Calculated properties

[PBEsol] InMnP in P4/nmm, #129, in the MgMnP lattice: net magnetic moment = 0.2 μB per atom
[rev-vdW-DF2] CaFe2Al3 in P4/mmm, #123, [110]–[001] shear strain: +1.12%: net magnetic moment = 0.2 μB per atom
[HSE12] CuMoO4-III in P-1, #2 (remark: not the ground state): net magnetic moment = 0.2 μB per atom
[PBEsol] ZrVP in P-62m, #189: net magnetic moment = 0.3 μB per atom
[PBEsol] FeIn2 in Fmmm, #69 (remark: not the ground state): net magnetic moment = 0.0 μB per atom
[r²SCAN+rVV10] Ru4S3OCl4 in P3m1: net magnetic moment = 0.2 μB per atom
[r²SCAN+rVV10] YTiF6 in Fm-3m, #225: net magnetic moment = 0.1 μB per atom
[r2SCAN] MnSnS4 in P2/m, #10, [010]–[001] shear strain: +1.5%: net magnetic moment = 0.5 μB per atom
[r2SCAN] TiV2MoO6 in R3, #146 (remark: doubtful): net magnetic moment = 0.2 μB per atom
[LDA] NiPd5 in Cmmm, #65: net magnetic moment = 0.3 μB per atom
[HISS] ordered MnS0.75Se0.25 in Cm, #8 (remark: not the ground state): net magnetic moment = 2.5 μB per atom
[r²SCAN+rVV10] FeTe in P6_3/mmc, #194: net magnetic moment = 1.4 μB per atom